Relaxed structures from a DFT study of a regular Ge-Ge bond near the interface of nitrided GeO2 on Ge(001)

They can include metastable forms and reference structures, such as a clean host or a free molecule. Learned potentials proposed many of the starting structures, and made any amorphous part.

A reaction's end (Ge125H7N9O56), relaxed in r2SCAN:
197
Lattice="11.3532 0 0 0 11.3532 0 0.4159 -0.037 28.0251" pbc="T T T"
O 5.482 0.032 0.162
O 5.656 5.471 0.231
O 0.078 6.234 0.208
Ge 0.971 0.92 0.677
Ge 6.913 6.593 0.841
Ge 4.458 10.06 0.81
Ge 4.463 4.388 1.01
Ge 9.438 3.675 1.106
Ge 1.47 7.044 1.051
Ge 10.596 10.416 1.064
Ge 7.675 1.934 1.234
Ge 5.833 8.476 2.101
Ge 0.095 2.733 2.162
Ge 2.834 11.333 2.174
Ge 8.762 0.044 2.349
Ge 8.537 5.57 2.345
Ge 5.766 2.828 2.409
Ge 2.921 5.638 2.395
Ge 0.159 8.599 2.366
Ge 10.037 7.067 3.637
Ge 7.271 9.87 3.587
Ge 4.316 1.311 3.657
Ge 1.498 4.133 3.664
Ge 4.391 7.145 3.675
Ge 10.109 1.447 3.812
Ge 1.609 9.936 3.791
Ge 7.145 4.259 3.863
Ge 5.817 11.276 5.037
Ge 2.937 2.757 5.105
Ge 0.104 5.616 5.058
Ge 8.643 8.483 5.086
Ge 0.162 -0.003 5.176
Ge 8.637 2.837 5.19
Ge 5.755 5.734 5.176
Ge 3.004 8.504 5.162
Ge 7.214 1.352 6.509
Ge 4.34 4.232 6.514
Ge 1.551 7.028 6.495
Ge 10.07 9.905 6.524
Ge 1.551 1.398 6.599
Ge 10.062 4.263 6.565
Ge 7.221 7.121 6.561
Ge 4.429 9.915 6.551
Ge 5.793 2.806 7.897
Ge 8.65 5.694 7.949
Ge 0.146 8.468 7.909
Ge 8.649 11.324 7.947
Ge 0.125 2.836 7.984
Ge 2.95 5.638 7.964
Ge 5.816 8.512 7.999
Ge 2.994 11.323 7.956
Ge 4.395 1.402 9.35
Ge 7.211 4.251 9.306
Ge 1.58 9.868 9.345
Ge 10.052 1.407 9.395
Ge 1.548 4.235 9.403
Ge 4.381 7.065 9.395
Ge 10.084 7.094 9.361
Ge 7.25 9.929 9.388
Ge 11.51 11.287 10.742
Ge 5.818 0.005 10.761
Ge 2.985 2.798 10.78
Ge 8.606 2.883 10.764
Ge 5.826 5.635 10.782
Ge 11.498 5.691 10.782
Ge 2.977 8.486 10.837
Ge 8.67 8.502 10.778
Ge 1.589 1.326 12.163
Ge 7.164 1.478 12.169
Ge 4.407 4.206 12.197
Ge 10.033 4.326 12.175
Ge 7.261 7.076 12.189
Ge 4.455 9.93 12.21
Ge 10.104 9.89 12.192
Ge 1.546 7.056 12.265
Ge 8.649 0.06 13.44
Ge 11.447 2.79 13.416
Ge 3.015 5.597 13.617
Ge 5.882 8.494 13.62
Ge 5.745 2.807 13.712
Ge 8.672 5.761 13.696
Ge 11.452 8.454 13.699
Ge 3.055 11.328 13.651
Ge 10.024 1.456 14.861
Ge 1.493 4.097 14.858
Ge 7.335 10.035 14.917
Ge 7.26 4.244 15.005
Ge 4.45 7.055 15.01
Ge 1.62 9.881 15
Ge 4.359 1.37 15.251
Ge 9.97 7.206 15.312
Ge 11.539 0.09 16.151
Ge 8.709 2.865 16.344
Ge 0.314 5.685 16.257
Ge 6.019 5.804 16.41
Ge 2.737 8.129 16.359
Ge 2.5 2.55 16.499
Ge 9.031 9.272 16.522
Ge 5.955 11.278 16.501
O 1.674 6.749 16.576
O 7.248 7.008 16.939
N 1.191 1.341 17.18
H 9.64 3.703 17.213
N 10.434 10.327 17.195
O 4.935 10.149 17.434
Ge 7.225 1.598 17.78
O 11.512 4.758 17.8
O 5.694 2.488 18.048
N 2.942 3.623 17.993
O 5.361 5.278 17.969
O 3.149 8.229 18.071
N 8.056 9.404 18.127
Ge 7.314 7.786 18.528
Ge 4.677 3.794 18.584
Ge 4.531 9.026 18.719
Ge 1.537 0.664 18.825
Ge 11.089 9.64 18.788
O 1.367 10.266 18.811
Ge 1.547 4.457 18.851
O 11.208 7.897 18.873
O 3.214 0.964 19.202
O 5.719 7.852 19.194
N 8.199 1.159 19.329
Ge 8.421 10.645 19.495
O 1.9 6.006 19.569
O 8.366 6.899 19.565
O 8.549 4.066 19.837
O 0.411 0.991 20.117
O 10.023 10.206 20.073
Ge 0.513 6.895 20.16
O 1.023 3.613 20.285
O 4.806 3.833 20.332
O 4.152 9.741 20.254
Ge 3.913 0.06 20.533
Ge 8.455 2.479 20.638
Ge 8.886 5.621 20.6
O 7.18 10.161 20.612
O 5.396 0.92 20.811
O 10.602 5.867 20.83
Ge 11.638 2.347 21.196
Ge 5.388 2.573 21.403
O 1.2 7.869 21.425
O 9.932 2.419 21.608
O 7.098 2.722 21.775
O 2.842 0.161 21.89
O 8.062 5.716 22.155
Ge 7.271 10.036 22.346
O 8.21 8.558 22.522
O 1.211 2.254 22.702
O 4.196 2.629 22.706
Ge 2.809 1.557 22.945
O 8.305 -0.019 22.975
O 5.734 7.291 22.986
H 5.893 10.055 22.959
Ge 7.478 7.088 23.073
Ge 1.538 7.428 23.073
O 1.611 5.649 23.275
O 3.101 8.068 23.538
O 11.573 8.319 23.843
Ge 4.506 7.265 24.226
O 3.129 0.836 24.495
O 4.178 5.568 24.549
Ge 8.579 0.113 24.7
Ge 2.503 5.093 24.721
O 7.799 7.026 24.768
H 7.117 4.275 24.961
O 9.246 1.705 25.073
Ge 11.155 9.406 25.137
O 9.517 10.047 25.186
O 0.64 10.965 25.173
O 2.58 3.417 25.257
O 6.983 11.276 25.451
N 7.932 4.34 25.555
O 10.316 5.969 25.646
O 4.971 8.016 25.744
Ge 2.279 11.299 25.727
Ge 8.576 5.984 25.913
O 1.791 6.192 25.868
O 2.81 9.676 25.973
O 5.124 1.977 26.102
Ge 8.675 2.898 26.291
H 11.265 0.787 26.394
Ge 3.506 2.54 26.547
Ge 11.616 6.665 26.557
O 11.433 8.422 26.566
Ge 6.352 0.904 26.771
H 11.252 2.347 26.933
Ge 3.948 8.777 26.972
N 2.502 1.098 27.124
N 11.184 1.376 27.226
O 9.886 3.747 27.3
N 7.735 1.855 27.432
O 8.327 6.835 27.425
H 10.245 1.236 27.585
O 3.724 3.725 27.817
O 3.032 7.56 27.849
H 10.358 10.037 27.757

A reaction's end (Ge125H7N9O56), relaxed in r2SCAN:
197
Lattice="11.3532 0 0 0 11.3532 0 0.4159 -0.037 28.0251" pbc="T T T"
O 5.528 0.192 0.204
O 5.663 5.484 0.216
O 0.143 6.22 0.244
Ge 1.16 0.968 0.815
Ge 6.952 6.601 0.763
Ge 4.529 10.153 0.756
Ge 10.639 10.613 0.936
Ge 4.461 4.429 1.001
Ge 9.747 4.176 1.101
Ge 1.503 7.112 1.087
Ge 7.512 1.727 1.158
H 8.673 2.85 1.528
Ge 5.88 8.518 2.03
Ge 0.193 2.833 2.134
Ge 2.922 11.323 2.239
Ge 8.82 0.065 2.349
Ge 0.145 8.726 2.273
Ge 5.768 2.875 2.381
Ge 2.959 5.702 2.41
Ge 8.517 5.736 2.455
Ge 7.3 9.898 3.571
Ge 4.344 1.388 3.682
Ge 1.541 4.211 3.692
Ge 4.445 7.209 3.651
Ge 10.066 7.215 3.661
Ge 10.14 1.542 3.76
Ge 1.602 9.959 3.787
Ge 7.164 4.28 3.854
Ge 5.846 11.319 5.022
Ge 0.18 0.07 5.146
Ge 2.958 2.817 5.133
Ge 0.122 5.7 5.05
Ge 3.027 8.536 5.148
Ge 8.658 8.564 5.125
Ge 8.667 2.883 5.181
Ge 5.776 5.769 5.162
Ge 7.242 1.39 6.502
Ge 4.368 4.285 6.527
Ge 1.579 7.074 6.501
Ge 4.449 9.955 6.536
Ge 10.095 9.984 6.53
Ge 1.568 1.439 6.6
Ge 10.085 4.319 6.551
Ge 7.243 7.15 6.557
Ge 5.817 2.839 7.895
Ge 0.165 8.517 7.904
Ge 3.013 0.001 7.951
Ge 8.665 0.018 7.96
Ge 0.138 2.877 7.976
Ge 2.965 5.675 7.973
Ge 8.668 5.727 7.951
Ge 5.828 8.539 7.987
Ge 4.416 1.428 9.346
Ge 7.234 4.276 9.31
Ge 1.602 9.898 9.348
Ge 10.069 1.447 9.4
Ge 1.564 4.26 9.403
Ge 4.4 7.095 9.398
Ge 10.105 7.127 9.356
Ge 7.265 9.95 9.381
Ge 0.17 11.311 10.74
Ge 5.831 0.017 10.759
Ge 2.998 2.815 10.779
Ge 8.62 2.905 10.774
Ge 5.839 5.652 10.78
Ge 11.51 5.71 10.782
Ge 2.99 8.505 10.842
Ge 8.681 8.519 10.777
Ge 1.602 1.34 12.166
Ge 7.179 1.483 12.169
Ge 4.422 4.217 12.197
Ge 10.049 4.338 12.183
Ge 7.276 7.082 12.189
Ge 4.47 9.939 12.215
Ge 10.117 9.905 12.19
Ge 1.562 7.065 12.267
Ge 8.66 0.064 13.447
Ge 11.455 2.791 13.427
Ge 3.027 5.597 13.622
Ge 5.891 8.489 13.623
Ge 5.752 2.801 13.71
Ge 8.676 5.756 13.702
Ge 11.459 8.456 13.694
Ge 3.064 11.333 13.652
Ge 10.036 1.45 14.88
Ge 1.512 4.085 14.867
Ge 7.353 10.019 14.916
Ge 7.27 4.222 15.008
Ge 4.466 7.043 15.02
Ge 1.63 9.878 14.993
Ge 4.372 1.361 15.256
Ge 9.984 7.191 15.305
Ge 11.549 0.068 16.165
Ge 0.327 5.671 16.256
Ge 2.744 8.125 16.349
Ge 8.71 2.847 16.369
Ge 6.024 5.765 16.421
Ge 2.51 2.529 16.515
Ge 9.046 9.24 16.516
Ge 5.966 11.256 16.497
O 1.677 6.748 16.562
O 7.271 6.952 16.934
N 1.208 1.311 17.196
H 9.638 3.697 17.227
N 10.447 10.293 17.196
O 4.932 10.152 17.442
Ge 7.225 1.557 17.797
O 11.524 4.742 17.792
N 2.947 3.599 18.008
O 5.384 5.217 17.979
O 5.68 2.426 18.061
O 3.138 8.231 18.061
N 8.072 9.343 18.111
Ge 7.317 7.734 18.525
Ge 4.683 3.745 18.607
Ge 4.532 9.007 18.712
Ge 1.532 0.634 18.848
Ge 11.085 9.605 18.802
O 1.362 10.237 18.822
Ge 1.546 4.434 18.861
O 11.207 7.864 18.896
O 5.699 7.797 19.135
O 3.194 0.942 19.276
N 8.164 1.081 19.352
Ge 8.398 10.57 19.504
O 1.891 5.976 19.596
O 8.333 6.823 19.574
O 8.544 3.98 19.807
O 0.383 0.944 20.122
O 10.007 10.159 20.081
Ge 0.495 6.856 20.19
O 0.997 3.56 20.264
O 4.137 9.689 20.258
O 4.805 3.767 20.355
O 7.138 9.976 20.542
Ge 3.899 0.001 20.581
Ge 8.435 2.414 20.649
Ge 8.87 5.534 20.589
O 5.39 0.848 20.849
O 10.586 5.801 20.813
Ge 11.611 2.307 21.193
Ge 5.379 2.505 21.434
O 1.165 7.824 21.468
O 9.911 2.371 21.616
O 7.089 2.665 21.789
O 2.853 0.076 21.964
O 8.062 5.538 22.145
Ge 7.162 9.772 22.277
O 8.176 8.352 22.498
O 1.193 2.218 22.686
O 4.176 2.564 22.728
H 5.754 9.752 22.815
O 8.114 11.098 22.924
Ge 2.776 1.51 22.965
O 5.786 7.143 23.063
Ge 1.552 7.419 23.117
Ge 7.528 6.877 23.153
O 1.59 5.646 23.367
O 3.15 8.02 23.517
O 11.629 8.326 23.915
Ge 4.53 7.214 24.259
H 8.108 3.932 24.423
O 2.989 0.885 24.571
O 4.187 5.532 24.622
Ge 8.438 11.249 24.637
Ge 2.504 5.123 24.803
O 7.932 6.718 24.803
O 9.063 1.468 24.86
O 9.395 9.836 25.135
Ge 11.078 9.375 25.19
O 2.514 3.453 25.343
O 0.485 10.973 25.264
N 8.298 4.026 25.413
O 6.867 11.135 25.493
O 10.48 5.926 25.639
O 4.951 8.059 25.746
Ge 2.116 -0.022 25.781
O 1.908 6.305 25.947
Ge 8.75 5.673 25.986
O 2.725 9.724 26.01
H 11.107 1.405 26.108
O 5.08 1.955 26.113
Ge 9.123 2.653 26.277
Ge 3.48 2.543 26.562
Ge 11.682 6.695 26.587
O 11.412 8.435 26.648
Ge 6.409 0.962 26.707
H 11.482 2.895 26.656
N 10.828 2.128 26.765
Ge 3.942 8.867 26.943
N 2.375 1.162 27.15
O 8.35 6.758 27.349
N 7.852 1.829 27.376
O 9.499 4.23 27.536
H 10.408 10.304 27.618
O 3.709 3.695 27.869
O 3.121 7.687 27.969

A reaction's end (Ge125H7N9O56), relaxed in r2SCAN:
197
Lattice="11.3532 0 0 0 11.3532 0 0.4159 -0.037 28.0251" pbc="T T T"
O 5.482 0.033 0.163
O 5.657 5.47 0.232
O 0.079 6.233 0.208
Ge 0.971 0.92 0.677
Ge 6.913 6.593 0.841
Ge 4.458 10.06 0.81
Ge 4.463 4.387 1.011
Ge 9.438 3.675 1.107
Ge 1.471 7.044 1.052
Ge 10.597 10.416 1.065
Ge 7.676 1.934 1.234
Ge 5.833 8.476 2.101
Ge 0.095 2.733 2.162
Ge 2.834 11.334 2.174
Ge 8.763 0.045 2.349
Ge 8.537 5.57 2.345
Ge 5.766 2.827 2.41
Ge 2.921 5.637 2.395
Ge 0.159 8.599 2.366
Ge 10.037 7.067 3.637
Ge 7.271 9.87 3.587
Ge 4.316 1.311 3.657
Ge 1.498 4.133 3.665
Ge 4.391 7.145 3.675
Ge 10.109 1.447 3.812
Ge 1.609 9.936 3.791
Ge 7.145 4.259 3.864
Ge 5.817 11.276 5.037
Ge 2.937 2.757 5.105
Ge 0.104 5.616 5.059
Ge 8.642 8.483 5.086
Ge 0.162 -0.003 5.176
Ge 8.637 2.837 5.19
Ge 5.755 5.734 5.177
Ge 3.004 8.504 5.162
Ge 7.213 1.353 6.509
Ge 4.34 4.232 6.514
Ge 1.551 7.028 6.495
Ge 10.069 9.905 6.524
Ge 1.551 1.398 6.599
Ge 10.062 4.263 6.565
Ge 7.221 7.121 6.561
Ge 4.429 9.915 6.551
Ge 5.792 2.806 7.897
Ge 8.65 5.694 7.949
Ge 0.145 8.468 7.909
Ge 8.648 11.325 7.947
Ge 0.124 2.836 7.984
Ge 2.95 5.638 7.964
Ge 5.816 8.512 7.999
Ge 2.994 11.323 7.956
Ge 4.395 1.402 9.35
Ge 7.21 4.251 9.306
Ge 1.58 9.868 9.345
Ge 10.051 1.407 9.395
Ge 1.547 4.235 9.403
Ge 4.381 7.065 9.395
Ge 10.083 7.095 9.361
Ge 7.249 9.93 9.388
Ge 11.51 11.287 10.742
Ge 5.818 0.005 10.761
Ge 2.985 2.798 10.78
Ge 8.606 2.883 10.764
Ge 5.825 5.636 10.782
Ge 11.498 5.691 10.782
Ge 2.976 8.486 10.838
Ge 8.67 8.502 10.778
Ge 1.588 1.327 12.163
Ge 7.163 1.478 12.169
Ge 4.406 4.206 12.197
Ge 10.032 4.326 12.175
Ge 7.26 7.076 12.189
Ge 4.455 9.93 12.211
Ge 10.104 9.89 12.192
Ge 1.546 7.056 12.265
Ge 8.649 0.06 13.44
Ge 11.447 2.791 13.416
Ge 3.015 5.598 13.617
Ge 5.881 8.494 13.62
Ge 5.745 2.807 13.712
Ge 8.672 5.762 13.697
Ge 11.451 8.454 13.699
Ge 3.054 11.328 13.651
Ge 10.023 1.456 14.861
Ge 1.493 4.098 14.858
Ge 7.334 10.035 14.917
Ge 7.259 4.245 15.005
Ge 4.449 7.055 15.01
Ge 1.62 9.882 15
Ge 4.359 1.37 15.251
Ge 9.97 7.206 15.312
Ge 11.539 0.09 16.151
Ge 8.709 2.866 16.344
Ge 0.314 5.685 16.257
Ge 6.019 5.805 16.41
Ge 2.737 8.129 16.358
Ge 2.5 2.551 16.498
Ge 9.031 9.273 16.522
Ge 5.954 11.279 16.501
O 1.673 6.75 16.575
O 7.248 7.009 16.939
N 1.19 1.342 17.18
H 9.64 3.704 17.213
N 10.434 10.328 17.195
O 4.935 10.149 17.433
Ge 7.225 1.599 17.78
O 11.511 4.758 17.8
O 5.694 2.488 18.048
N 2.942 3.624 17.992
O 5.361 5.278 17.969
O 3.149 8.23 18.071
N 8.056 9.405 18.128
Ge 7.313 7.786 18.528
Ge 4.677 3.795 18.584
Ge 4.531 9.027 18.719
Ge 1.536 0.665 18.825
Ge 11.089 9.641 18.789
O 1.367 10.268 18.811
Ge 1.547 4.458 18.851
O 11.208 7.899 18.874
O 3.214 0.965 19.201
O 5.719 7.853 19.194
N 8.199 1.159 19.329
Ge 8.421 10.646 19.495
O 1.9 6.008 19.568
O 8.366 6.899 19.565
O 8.549 4.067 19.837
O 0.41 0.992 20.116
O 10.023 10.207 20.073
Ge 0.513 6.896 20.16
O 1.024 3.614 20.285
O 4.805 3.833 20.332
O 4.152 9.742 20.254
Ge 3.913 0.061 20.532
Ge 8.455 2.48 20.638
Ge 8.886 5.622 20.6
O 7.18 10.162 20.612
O 5.395 0.92 20.811
O 10.602 5.868 20.83
Ge 11.637 2.348 21.195
Ge 5.388 2.573 21.402
O 1.201 7.869 21.425
O 9.932 2.421 21.608
O 7.097 2.723 21.774
O 2.841 0.162 21.889
O 8.063 5.716 22.155
Ge 7.271 10.036 22.347
O 8.21 8.558 22.521
O 1.211 2.255 22.702
O 4.195 2.629 22.706
Ge 2.808 1.557 22.945
O 8.305 -0.019 22.977
O 5.735 7.289 22.987
H 5.893 10.054 22.96
Ge 7.479 7.087 23.073
Ge 1.539 7.427 23.073
O 1.612 5.649 23.276
O 3.102 8.067 23.539
O 11.574 8.318 23.843
Ge 4.507 7.264 24.227
O 3.128 0.836 24.494
O 4.179 5.566 24.549
Ge 8.579 0.111 24.701
Ge 2.504 5.092 24.721
O 7.802 7.026 24.768
H 7.123 4.275 24.953
O 9.247 1.703 25.074
Ge 11.155 9.405 25.137
O 9.517 10.045 25.187
O 0.64 10.964 25.174
O 2.581 3.416 25.256
O 6.984 11.274 25.453
N 7.934 4.339 25.552
O 10.318 5.968 25.646
O 4.972 8.015 25.745
Ge 2.279 11.298 25.727
Ge 8.578 5.983 25.912
O 1.792 6.191 25.869
O 2.811 9.676 25.972
O 5.123 1.975 26.101
Ge 8.675 2.898 26.291
H 11.266 0.788 26.393
Ge 3.506 2.539 26.547
Ge 11.618 6.664 26.558
O 11.435 8.421 26.567
Ge 6.351 0.904 26.772
H 11.251 2.348 26.933
Ge 3.949 8.777 26.972
N 2.502 1.097 27.124
N 11.185 1.377 27.225
O 9.885 3.747 27.301
N 7.732 1.857 27.433
O 8.328 6.833 27.425
H 10.246 1.235 27.585
O 3.725 3.725 27.817
O 3.031 7.561 27.849
H 10.358 10.036 27.758

A reaction's end (Ge125H7N9O56), relaxed in r2SCAN:
197
Lattice="11.3532 0 0 0 11.3532 0 0.4159 -0.037 28.0251" pbc="T T T"
O 5.407 0.191 0.199
O 5.674 5.46 0.223
O 0.066 6.224 0.249
Ge 10.391 0.074 0.398
Ge 6.969 6.562 0.78
Ge 4.509 10.095 0.776
Ge 1.3 0.985 0.863
Ge 4.381 4.508 1.001
Ge 9.814 4.122 1.143
Ge 1.333 7.236 1.146
Ge 7.368 1.799 1.255
H 8.605 2.888 1.537
Ge 5.901 8.488 2.033
Ge 0.272 2.824 2.213
Ge 11.194 8.875 2.18
Ge 8.795 0.134 2.275
Ge 2.916 11.193 2.308
Ge 5.64 2.95 2.442
Ge 2.873 5.79 2.389
Ge 8.543 5.706 2.466
Ge 7.362 9.859 3.527
Ge 4.326 1.338 3.701
Ge 1.597 4.225 3.738
Ge 4.449 7.184 3.655
Ge 10.142 7.166 3.665
Ge 10.178 1.489 3.762
Ge 1.491 9.817 3.757
Ge 7.173 4.257 3.868
Ge 5.88 11.278 4.998
Ge 0.129 5.648 5.09
Ge 3.021 8.513 5.14
Ge 8.692 8.502 5.105
Ge 0.198 0.007 5.152
Ge 2.969 2.774 5.16
Ge 8.683 2.834 5.174
Ge 5.788 5.748 5.173
Ge 7.249 1.357 6.5
Ge 4.381 4.256 6.535
Ge 1.588 7.045 6.511
Ge 4.453 9.93 6.52
Ge 10.091 9.947 6.532
Ge 1.555 1.406 6.608
Ge 10.086 4.273 6.568
Ge 7.243 7.142 6.559
Ge 5.828 2.813 7.899
Ge 8.666 5.703 7.947
Ge 0.17 8.491 7.908
Ge 3.019 11.331 7.946
Ge 0.131 2.837 7.995
Ge 2.971 5.646 7.981
Ge 5.822 8.52 7.99
Ge 8.665 11.338 7.963
Ge 4.418 1.404 9.345
Ge 7.239 4.253 9.313
Ge 1.608 9.874 9.348
Ge 10.067 1.411 9.412
Ge 1.565 4.231 9.407
Ge 4.402 7.07 9.403
Ge 10.108 7.1 9.355
Ge 7.261 9.925 9.386
Ge 0.175 11.282 10.746
Ge 5.831 -0.003 10.762
Ge 3.001 2.791 10.781
Ge 8.622 2.882 10.779
Ge 5.842 5.629 10.784
Ge 0.159 5.686 10.783
Ge 2.991 8.481 10.844
Ge 8.683 8.494 10.777
Ge 1.603 1.318 12.168
Ge 7.176 1.466 12.172
Ge 4.421 4.197 12.199
Ge 10.05 4.319 12.184
Ge 7.277 7.062 12.191
Ge 4.468 9.92 12.217
Ge 10.117 9.881 12.192
Ge 1.561 7.045 12.268
Ge 8.658 0.045 13.446
Ge 11.456 2.773 13.426
Ge 3.025 5.58 13.622
Ge 5.891 8.473 13.623
Ge 5.752 2.787 13.714
Ge 8.679 5.74 13.704
Ge 11.457 8.436 13.696
Ge 3.063 11.314 13.656
Ge 10.032 1.436 14.875
Ge 1.507 4.073 14.866
Ge 7.346 10.008 14.917
Ge 7.269 4.212 15.01
Ge 4.462 7.031 15.019
Ge 1.625 9.862 14.996
Ge 4.367 1.35 15.256
Ge 9.98 7.182 15.309
Ge 11.544 0.058 16.161
Ge 0.322 5.662 16.255
Ge 8.709 2.835 16.366
Ge 6.021 5.759 16.418
Ge 2.74 8.109 16.353
Ge 2.504 2.521 16.513
Ge 9.039 9.236 16.519
Ge 5.958 11.247 16.499
O 1.682 6.726 16.571
O 7.264 6.95 16.94
N 1.202 1.302 17.193
H 9.638 3.679 17.229
N 10.438 10.291 17.199
O 4.925 10.146 17.449
Ge 7.22 1.551 17.793
O 11.515 4.735 17.795
N 2.94 3.59 18.01
O 5.375 5.217 17.977
O 5.679 2.425 18.067
O 3.132 8.221 18.066
N 8.061 9.349 18.116
Ge 7.308 7.738 18.525
Ge 4.677 3.743 18.602
Ge 4.523 9.002 18.716
Ge 1.527 0.627 18.843
Ge 11.08 9.601 18.799
O 1.358 10.23 18.827
Ge 1.539 4.428 18.859
O 11.193 7.857 18.881
O 5.695 7.799 19.149
O 3.19 0.938 19.269
N 8.16 1.085 19.354
Ge 8.398 10.573 19.505
O 1.881 5.972 19.595
O 8.33 6.843 19.584
O 8.536 3.993 19.821
O 0.379 0.946 20.117
O 10.005 10.155 20.082
Ge 0.484 6.856 20.178
O 0.983 3.57 20.27
O 4.134 9.689 20.263
O 4.799 3.772 20.35
Ge 3.893 0.002 20.577
Ge 8.428 2.418 20.648
Ge 8.858 5.55 20.595
O 7.149 9.991 20.565
O 5.385 0.849 20.849
O 10.573 5.818 20.83
Ge 11.604 2.307 21.189
Ge 5.373 2.51 21.426
O 1.159 7.847 21.437
O 9.903 2.367 21.617
O 7.082 2.671 21.789
O 2.843 0.085 21.956
O 8.027 5.584 22.144
Ge 7.156 9.832 22.301
O 8.156 8.407 22.571
O 1.182 2.218 22.687
O 4.17 2.572 22.72
H 5.749 9.834 22.839
O 8.115 11.161 22.947
Ge 2.771 1.52 22.957
O 5.729 7.217 23.046
Ge 7.462 6.918 23.134
Ge 1.52 7.451 23.092
O 1.556 5.679 23.335
O 3.1 8.066 23.536
O 11.588 8.374 23.861
Ge 4.483 7.248 24.26
H 8.023 3.846 24.541
O 3.001 0.884 24.557
O 4.147 5.559 24.583
Ge 8.431 11.295 24.659
Ge 2.465 5.141 24.768
O 7.791 6.69 24.803
O 9.062 1.521 24.925
Ge 11.081 9.391 25.173
O 9.404 9.895 25.154
O 0.504 10.99 25.241
O 2.508 3.463 25.276
N 8.305 4.005 25.5
O 6.872 11.167 25.521
O 10.436 5.978 25.577
Ge 2.133 0.008 25.787
O 4.891 8.047 25.774
Ge 8.721 5.697 25.91
O 1.854 6.284 25.938
O 2.715 9.757 26.048
O 5.063 1.982 26.07
H 10.873 1.001 26.173
Ge 9.045 2.61 26.417
Ge 3.474 2.598 26.521
Ge 11.637 6.684 26.592
O 11.393 8.435 26.619
Ge 6.337 0.968 26.733
N 10.61 1.524 27.015
Ge 3.877 8.831 26.989
N 2.358 1.242 27.129
H 11.377 2.175 27.166
O 8.43 6.623 27.39
N 7.727 1.863 27.461
O 9.831 3.994 27.475
H 10.555 10.19 27.541
O 3.702 3.751 27.819
O 2.998 7.673 27.977
